First-principles data

Calculations on gaseous Co(OAc)3⁻ (quartet, anion of: tris(acetato)cobalt) with ωB97X-D3(BJ) yield a minimum Co–O distance between central atom and ligand of 2.156 Å, a longest Co(center)–O(ligand) distance of 2.162 Å, a smallest angle subtended at cobalt by two bonded oxygen atoms of 61 degrees and a θ_max(O–Co–O) of 161 degrees.